DFT results

With SevenNet-l3i5 (machine-learned potential), we obtain for SrCaIr2O6 (Amm2) a Hill shear modulus of 61.27 GPa, a VRH Young's modulus of 161.6 GPa, a highest Gamma-point phonon wavenumber of the calculated cell of 614.9 cm^-1, an energy of mixing ΔE_mix (reference states: CaIrO3 and SrIrO3, both in space group Cmcm) of 6.585 meV atom⁻¹, a polycrystalline Poisson's ratio ν (Hill average) of 0.319 and a polycrystalline longitudinal elastic wave velocity vl of 5.269 km/s.
With PET-MAD-S 1.6+D3(BJ) (machine-learned potential), we obtain for CsRbSnCl6 (F-43m) a Hill shear modulus of 8.67 GPa, a VRH Young's modulus of 21.76 GPa, a highest Gamma-point phonon wavenumber of the calculated cell of 301.6 cm^-1, an energy of mixing ΔE_mix (reference states: Rb2SnCl6 and Cs2SnCl6, both in space group Fm-3m) of 2.772 meV atom⁻¹, a polycrystalline Poisson's ratio ν (Hill average) of 0.255 and a polycrystalline longitudinal elastic wave velocity vl of 2.760 km/s.
Calculations on CdO (Fm-3m) with GGA-PBEsol (remark: doubtful) yield a Hill shear modulus of 47.09 GPa, a VRH Young's modulus of 127.5 GPa, an elastic modulus C11 of 210.1 GPa, an elastic modulus C12 of 113.2 GPa, an elastic modulus C44 of 46.21 GPa and a polycrystalline Poisson's ratio ν (Hill average) of 0.354.
Calculations on Co2TiSnO6 (R3) with rigid-ion Morse (force field) yield a Hill shear modulus of 66.24 GPa, a VRH Young's modulus of 172.9 GPa, a highest Gamma-point phonon wavenumber of the calculated cell of 765.3 cm^-1, an energy of mixing ΔE_mix (reference states: CoTiO3 and CoSnO3, both in space group R-3) of 1.435 meV atom⁻¹, a polycrystalline Poisson's ratio ν (Hill average) of 0.305 and a polycrystalline longitudinal elastic wave velocity vl of 6.421 km/s.
With SevenNet-0 (machine-learned potential), we obtain for Si5Ge7N16 (P1) a Hill shear modulus of 94.68 GPa, a VRH Young's modulus of 240.8 GPa and a polycrystalline Poisson's ratio ν (Hill average) of 0.272.
With GGA-PBEsol, we obtain for rock salt PbS a Hill shear modulus of 32.22 GPa, a VRH Young's modulus of 81.91 GPa, an elastic modulus C11 of 145.5 GPa, an elastic modulus C12 of 16.77 GPa, an elastic modulus C44 of 19.47 GPa and a polycrystalline Poisson's ratio ν (Hill average) of 0.271. As measured, it has a shear modulus of 33 GPa (cubic, polycrystal, 293 K, isotropic average from single-crystal data), a Young's modulus of 70.2 GPa (rock salt, ultrasonic sound velocity), a C11 of 127 GPa (rock salt, 300 K), a C12 of 29.8 GPa (galena, single crystal, 298 K), a C44 of 24.8 GPa (300 K) and a Poisson's ratio of 0.27 (cubic, polycrystal, 293 K).
With GFN1-xTB (tight binding), we obtain for Ga3AlAs2PSb (Pm) a Hill shear modulus of 29.02 GPa, a VRH Young's modulus of 75.23 GPa, a highest Gamma-point phonon wavenumber of the calculated cell of 365.2 cm^-1 and an energy of mixing ΔE_mix (reference states: Ga3AlAs3Sb and Ga3AlP3Sb, both in space group Pmm2) of -7.543 meV atom⁻¹.
With MACE-MPA-0 (machine-learned potential), we obtain for SrCd2PSb (P3m1) a Hill shear modulus of 21.08 GPa, a VRH Young's modulus of 54.14 GPa, an elastic modulus C11 of 73.40 GPa, an elastic modulus C12 of 32.90 GPa, an elastic modulus C13 of 24.32 GPa and an elastic modulus C33 of 67.36 GPa.
With GGA-PBE, we obtain for SnGe2Se2Te (P3m1) a Hill shear modulus of 21.52 GPa, a VRH Young's modulus of 53.16 GPa, an elastic modulus C11 of 84.00 GPa, an elastic modulus C12 of 21.11 GPa and an elastic modulus C13 of 20.58 GPa.
With PET-OMAD-S+D3(BJ) (machine-learned potential), we obtain for AlIn2Ga9Se12 (P31m) a Hill shear modulus of 20.87 GPa, a VRH Young's modulus of 52.72 GPa, a highest Gamma-point phonon wavenumber of the calculated cell of 386.3 cm^-1 and an energy of mixing ΔE_mix (reference states: InGa3Se4 and AlGa3Se4, both in space group P3m1) of -4.368 meV atom⁻¹.
Calculations on MnCoFeNi5 (P4/mmm) with PET-OMat-S (machine-learned potential) yield a Hill shear modulus of 78.34 GPa, a VRH Young's modulus of 198.4 GPa, an elastic modulus C11 of 182.7 GPa, an elastic modulus C12 of 109.5 GPa, an elastic modulus C13 of 116.5 GPa and an elastic modulus C33 of 234.4 GPa.
Calculations on InGaNSb (R3m) with MACE-MPA-0 (machine-learned potential) yield a Hill shear modulus of 20.58 GPa, a VRH Young's modulus of 54.89 GPa, an elastic modulus C11 of 79.56 GPa, an elastic modulus C12 of 39.20 GPa, an elastic modulus C13 of 39.68 GPa and an elastic modulus C33 of 103.0 GPa.
Calculations on Sn2Si3Ge5 (C2) with GFN1-xTB (tight binding) yield a Hill shear modulus of 33.14 GPa, a VRH Young's modulus of 86.58 GPa, a polycrystalline Poisson's ratio ν (Hill average) of 0.306 and a calculated Vickers hardness (empirical relation) of 5.004 GPa.
Calculations on Mg2Cd2Zn2SO5 (Cm) with SevenNet-l3i5 (machine-learned potential) yield a Hill shear modulus of 28.38 GPa, a VRH Young's modulus of 77.25 GPa, a highest Gamma-point phonon wavenumber of the calculated cell of 584.6 cm^-1 and an energy of mixing ΔE_mix (reference states: MgCdZnO3 and MgCdZnS3, both in space group Cmc21) of 84.98 meV atom⁻¹.
With PET-OMAD-S (machine-learned potential), we obtain for Sn2GeSeTe2 (P3m1) a Hill shear modulus of 20.72 GPa, a VRH Young's modulus of 52.67 GPa, an elastic modulus C11 of 71.60 GPa, an elastic modulus C12 of 20.15 GPa, an elastic modulus C13 of 28.66 GPa and an elastic modulus C33 of 49.43 GPa.
With SevenNet-0 (machine-learned potential), we obtain for Be3ZnO4 (Amm2) a Hill shear modulus of 78.96 GPa and a VRH Young's modulus of 204.6 GPa.
Calculations on CdI2-type MgCl2 with r2SCAN+D3(BJ) yield a Hill shear modulus of 14.80 GPa, a VRH Young's modulus of 37.15 GPa, an elastic modulus C11 of 79.94 GPa, an elastic modulus C12 of 20.36 GPa, an elastic modulus C13 of 8.26 GPa and an elastic modulus C33 of 27.55 GPa.
With MACE-MPA-0 (machine-learned potential), we obtain for MnFeNi2 (I-4m2) (remark: not the ground state) a Hill shear modulus of 86.47 GPa, a VRH Young's modulus of 219.6 GPa, an elastic modulus C11 of 247.7 GPa, an elastic modulus C12 of 146.3 GPa, an elastic modulus C13 of 114.2 GPa and an elastic modulus C33 of 203.6 GPa.
With PET-OMAD-S (machine-learned potential), we obtain for Cs2PbSnBrCl5 (P4/mmm) a Hill shear modulus of 10.05 GPa, a VRH Young's modulus of 26.51 GPa, an elastic modulus C11 of 38.29 GPa, an elastic modulus C12 of 27.65 GPa, an elastic modulus C13 of 7.95 GPa and an elastic modulus C33 of 56.70 GPa.
With PET-OMat-S (machine-learned potential), we obtain for Nb2WCrN2 (P4mm) a Hill shear modulus of 139.9 GPa, a VRH Young's modulus of 360.8 GPa, an elastic modulus C11 of 469.1 GPa, an elastic modulus C12 of 256.5 GPa, an elastic modulus C13 of 163.3 GPa and an elastic modulus C33 of 472.2 GPa.
With GGA-PBEsol, we obtain for CsKSiF6 (F-43m) a Hill shear modulus of 8.67 GPa, a VRH Young's modulus of 22.72 GPa, a highest Gamma-point phonon wavenumber of the calculated cell of 716.9 cm^-1, an energy of mixing ΔE_mix (reference states: Cs2SiF6 and K2SiF6, both in space group Fm-3m) of 17.31 meV atom⁻¹ and a polycrystalline longitudinal elastic wave velocity vl of 3.080 km/s.
With LDA, we obtain for rock salt PbTe (Fm-3m) a Hill shear modulus of 31.16 GPa, a VRH Young's modulus of 77.12 GPa, an elastic modulus C11 of 138.6 GPa, an elastic modulus C12 of 4.19 GPa, an elastic modulus C44 of 17.54 GPa and a polycrystalline Poisson's ratio ν (Hill average) of 0.238. Experiment gives it a shear modulus of 21.1 GPa (300 K, ultrasonic pulse-echo), a Young's modulus of 54.1 GPa (rock salt, ultrasonic sound velocity), a C11 of 107.95 GPa (altaite, 298 K), a C12 of 7.64 GPa (single crystal, 303.2 K), a C44 of 13 GPa (302 K, ultrasonic pulse-echo) and a Poisson's ratio of 0.26.
Calculations on Ge3Si7 (Imm2) with PET-OMat-S (machine-learned potential) yield a Hill shear modulus of 55.43 GPa and a VRH Young's modulus of 134.2 GPa.
With PET-MAD-S 1.6 (machine-learned potential), we obtain for In2Al3P3As2 (R3m) a Hill shear modulus of 36.34 GPa, a VRH Young's modulus of 92.56 GPa, an elastic modulus C11 of 123.6 GPa, an elastic modulus C12 of 44.58 GPa, an elastic modulus C13 of 35.15 GPa and an elastic modulus C33 of 136.3 GPa.